{"compound": "W3MoTe2Se6", "space_group": "P-6m2", "method": "r2SCAN+rVV10", "hydrostatic pressure coefficient of the energy gap [meV/GPa]": -54.6, "calculated band gap volume deformation potential [eV]": 2.08, "calculated derivative of the smallest direct gap with respect to ln V [eV]": -1.77, "bulk modulus B [GPa]": 38.2}
{"compound": "MnFe7(PO4)8", "space_group": "Pm", "method": "r2SCAN+U", "hydrostatic pressure coefficient of the energy gap [meV/GPa]": -7.1, "calculated band gap volume deformation potential [eV]": 0.43, "logarithmic volume derivative of the magnetic moment": 0.05, "bulk modulus B [GPa]": 59.8}
{"compound": "C14H20Cl2N4O4", "space_group": "P-1", "method": "r2SCAN+rVV10", "hydrostatic pressure coefficient of the energy gap [meV/GPa]": -62.3, "calculated band gap volume deformation potential [eV]": 0.74, "calculated derivative of the smallest direct gap with respect to ln V [eV]": 0.88, "bulk modulus B [GPa]": 11.9}
{"compound": "Mg3MoN4", "space_group": "Pmn2_1", "method": "r2SCAN", "hydrostatic pressure coefficient of the energy gap [meV/GPa]": 17.0, "calculated band gap volume deformation potential [eV]": -2.14, "calculated derivative of the smallest direct gap with respect to ln V [eV]": -1.91, "bulk modulus B [GPa]": 126}
{"compound": "ZnFeVO4", "space_group": "C2/m", "method": "r2SCAN+U", "hydrostatic pressure coefficient of the energy gap [meV/GPa]": -11.9, "calculated band gap volume deformation potential [eV]": 2.21, "calculated derivative of the smallest direct gap with respect to ln V [eV]": 2.22, "logarithmic volume derivative of the magnetic moment": 0.17, "bulk modulus B [GPa]": 186}
{"compound": "Na2Co5Mo4O16Cl4", "space_group": "P-1", "method": "r2SCAN+U", "hydrostatic pressure coefficient of the energy gap [meV/GPa]": -28.5, "calculated band gap volume deformation potential [eV]": 1.82, "calculated derivative of the smallest direct gap with respect to ln V [eV]": 1.72, "logarithmic volume derivative of the magnetic moment": 0.02, "bulk modulus B [GPa]": 63.9}
{"compound": "Rb2KAlP2", "space_group": "Ibam", "method": "r2SCAN+rVV10", "hydrostatic pressure coefficient of the energy gap [meV/GPa]": 193, "calculated band gap volume deformation potential [eV]": -4.12, "calculated derivative of the smallest direct gap with respect to ln V [eV]": -4.12, "bulk modulus B [GPa]": 21.3}
{"compound": "RbCu3O2", "space_group": "P-3m1", "method": "r2SCAN", "hydrostatic pressure coefficient of the energy gap [meV/GPa]": 38.3, "calculated band gap volume deformation potential [eV]": -0.72, "calculated derivative of the smallest direct gap with respect to ln V [eV]": -0.98, "bulk modulus B [GPa]": 18.8}
{"compound": "Ru2HfSi", "space_group": "Fm-3m", "method": "r2SCAN", "hydrostatic pressure coefficient of the energy gap [meV/GPa]": 6.0, "calculated band gap volume deformation potential [eV]": -1.48, "calculated derivative of the smallest direct gap with respect to ln V [eV]": -1.67, "bulk modulus B [GPa]": 246}
{"compound": "LiNiCoF6", "space_group": "P4_2nm", "method": "r2SCAN+U", "hydrostatic pressure coefficient of the energy gap [meV/GPa]": -18.3, "calculated band gap volume deformation potential [eV]": 1.67, "calculated derivative of the smallest direct gap with respect to ln V [eV]": 1.38, "logarithmic volume derivative of the magnetic moment": 0.05, "bulk modulus B [GPa]": 91.3}
{"compound": "Sc2VMoO6", "space_group": "R3", "method": "r2SCAN+U", "hydrostatic pressure coefficient of the energy gap [meV/GPa]": -4.0, "calculated band gap volume deformation potential [eV]": 0.79, "calculated derivative of the smallest direct gap with respect to ln V [eV]": 0.96, "logarithmic volume derivative of the magnetic moment": 0.23, "bulk modulus B [GPa]": 200}
{"compound": "LaSeCl", "space_group": "Pnma", "method": "r2SCAN+rVV10", "hydrostatic pressure coefficient of the energy gap [meV/GPa]": -26.3, "calculated band gap volume deformation potential [eV]": 1.87, "calculated derivative of the smallest direct gap with respect to ln V [eV]": 1.87, "bulk modulus B [GPa]": 71.0}
{"compound": "barium aluminate", "space_group": "P6_322", "method": "r2SCAN", "hydrostatic pressure coefficient of the energy gap [meV/GPa]": 31.2, "calculated band gap volume deformation potential [eV]": -2.93, "calculated derivative of the smallest direct gap with respect to ln V [eV]": -3.70, "bulk modulus B [GPa]": 93.7}
{"compound": "alpha-silver(II) sulfate", "space_group": "C2/c", "method": "r2SCAN", "hydrostatic pressure coefficient of the energy gap [meV/GPa]": -27.5, "calculated band gap volume deformation potential [eV]": 0.82, "calculated derivative of the smallest direct gap with respect to ln V [eV]": 0.08, "logarithmic volume derivative of the magnetic moment": -0.11, "bulk modulus B [GPa]": 29.8}
{"compound": "ordered AuIn0.5Al0.5Te2", "space_group": "I-4", "method": "r2SCAN+rVV10", "hydrostatic pressure coefficient of the energy gap [meV/GPa]": 73.9, "calculated band gap volume deformation potential [eV]": -4.08, "calculated derivative of the smallest direct gap with respect to ln V [eV]": -4.08, "bulk modulus B [GPa]": 55.2}
{"compound": "Ba2AlNbO6", "space_group": "R-3m", "method": "r2SCAN", "hydrostatic pressure coefficient of the energy gap [meV/GPa]": 7.5, "calculated band gap volume deformation potential [eV]": -1.05, "calculated derivative of the smallest direct gap with respect to ln V [eV]": -1.05, "bulk modulus B [GPa]": 140}
{"compound": "CoSnF6", "space_group": "R-3", "method": "r2SCAN+U", "hydrostatic pressure coefficient of the energy gap [meV/GPa]": -8.7, "calculated band gap volume deformation potential [eV]": 0.18, "calculated derivative of the smallest direct gap with respect to ln V [eV]": 0.43, "logarithmic volume derivative of the magnetic moment": -0.01, "bulk modulus B [GPa]": 21.2}
{"compound": "LaIn3S6", "space_group": "P2_1/m", "method": "r2SCAN", "hydrostatic pressure coefficient of the energy gap [meV/GPa]": 75.8, "calculated band gap volume deformation potential [eV]": -5.01, "calculated derivative of the smallest direct gap with respect to ln V [eV]": -4.82, "bulk modulus B [GPa]": 66.1}
{"compound": "LiAlSi2O6·H2O", "space_group": "P1", "method": "r2SCAN", "hydrostatic pressure coefficient of the energy gap [meV/GPa]": 78.4, "calculated band gap volume deformation potential [eV]": -4.43, "calculated derivative of the smallest direct gap with respect to ln V [eV]": -4.61, "bulk modulus B [GPa]": 56.5}
{"compound": "RbF4", "space_group": "P1", "method": "r2SCAN", "hydrostatic pressure coefficient of the energy gap [meV/GPa]": -68.7, "calculated band gap volume deformation potential [eV]": 0.99, "calculated derivative of the smallest direct gap with respect to ln V [eV]": 0.94, "bulk modulus B [GPa]": 14.4}
{"compound": "LiMnFeF6", "space_group": "P321", "method": "r2SCAN+U", "hydrostatic pressure coefficient of the energy gap [meV/GPa]": -43.8, "calculated band gap volume deformation potential [eV]": 3.66, "calculated derivative of the smallest direct gap with respect to ln V [eV]": 3.69, "logarithmic volume derivative of the magnetic moment": 0.09, "bulk modulus B [GPa]": 83.5}
{"compound": "K3Ir2H9", "space_group": "P6_3/mmc", "method": "r2SCAN", "hydrostatic pressure coefficient of the energy gap [meV/GPa]": 18.5, "calculated band gap volume deformation potential [eV]": -0.39, "calculated derivative of the smallest direct gap with respect to ln V [eV]": -0.40, "bulk modulus B [GPa]": 21.3}
{"compound": "Na5NdW4O16", "space_group": "I4_1/a", "method": "r2SCAN", "remark": "4f levels left out", "hydrostatic pressure coefficient of the energy gap [meV/GPa]": -4.0, "calculated band gap volume deformation potential [eV]": 0.21, "calculated derivative of the smallest direct gap with respect to ln V [eV]": 0.21, "bulk modulus B [GPa]": 53.6}
{"compound": "Ba2LaInTe4", "space_group": "P2/m", "method": "r2SCAN+rVV10", "hydrostatic pressure coefficient of the energy gap [meV/GPa]": -140, "calculated band gap volume deformation potential [eV]": 4.73, "calculated derivative of the smallest direct gap with respect to ln V [eV]": 3.98, "bulk modulus B [GPa]": 33.8}
{"compound": "AgIn(BF4)2", "space_group": "P-3", "method": "r2SCAN", "hydrostatic pressure coefficient of the energy gap [meV/GPa]": -137, "calculated band gap volume deformation potential [eV]": 1.63, "calculated derivative of the smallest direct gap with respect to ln V [eV]": 1.47, "bulk modulus B [GPa]": 11.8}
{"compound": "Sr2LaSbO6", "space_group": "P2_1/c", "method": "r2SCAN", "hydrostatic pressure coefficient of the energy gap [meV/GPa]": 36.1, "calculated band gap volume deformation potential [eV]": -4.71, "calculated derivative of the smallest direct gap with respect to ln V [eV]": -5.84, "bulk modulus B [GPa]": 130}
{"compound": "BaMo(PO4)2", "space_group": "P-3", "method": "r2SCAN+U", "hydrostatic pressure coefficient of the energy gap [meV/GPa]": 50.1, "calculated band gap volume deformation potential [eV]": -2.70, "calculated derivative of the smallest direct gap with respect to ln V [eV]": -1.24, "logarithmic volume derivative of the magnetic moment": 0.03, "bulk modulus B [GPa]": 54.0}
{"compound": "AuGeP", "space_group": "R3m", "method": "r2SCAN", "hydrostatic pressure coefficient of the energy gap [meV/GPa]": -61.7, "calculated band gap volume deformation potential [eV]": 4.17, "calculated derivative of the smallest direct gap with respect to ln V [eV]": 2.43, "bulk modulus B [GPa]": 67.6}
{"compound": "AgAu2O4", "space_group": "I41/a", "method": "r2SCAN", "hydrostatic pressure coefficient of the energy gap [meV/GPa]": 14.2, "calculated band gap volume deformation potential [eV]": -1.56, "logarithmic volume derivative of the magnetic moment": 0.09, "bulk modulus B [GPa]": 110}
{"compound": "Ca4Co3C5", "space_group": "P-1", "method": "r2SCAN", "hydrostatic pressure coefficient of the energy gap [meV/GPa]": 4.3, "calculated band gap volume deformation potential [eV]": -0.34, "calculated derivative of the smallest direct gap with respect to ln V [eV]": 0.10, "logarithmic volume derivative of the magnetic moment": 1.20, "bulk modulus B [GPa]": 80.3}
{"compound": "langasite-type BNGS", "method": "r2SCAN", "hydrostatic pressure coefficient of the energy gap [meV/GPa]": 34.6, "calculated band gap volume deformation potential [eV]": -3.42, "calculated derivative of the smallest direct gap with respect to ln V [eV]": -3.18, "bulk modulus B [GPa]": 98.8}
{"compound": "Ca2Ag3TaO6", "space_group": "C2/m", "method": "r2SCAN", "hydrostatic pressure coefficient of the energy gap [meV/GPa]": 11.3, "calculated band gap volume deformation potential [eV]": -1.11, "calculated derivative of the smallest direct gap with respect to ln V [eV]": -0.82, "bulk modulus B [GPa]": 98.3}